First-principles data

## KNa2P3O9 (P-1)
r2SCAN shifted to the HSE06 gap results
refractive index in the long-wavelength limit: 1.54
electronic part of the relative permittivity (ε_el): 2.37
n(589 nm): 1.55
long-wavelength Δn: 0.023
birefringence at 589 nm: 0.024
ν_d: 82

## Bi2S2BrCl (Pmm2)
r2SCAN shifted to the HSE06 gap + spin-orbit coupling results
refractive index in the long-wavelength limit: 3.15
electronic part of the relative permittivity (ε_el): 9.90
n(589 nm): 4.09
long-wavelength Δn: 0.975
birefringence at 589 nm: 2.488
optical absorption edge at 1 μm⁻¹ (direct transitions only): 1.70 eV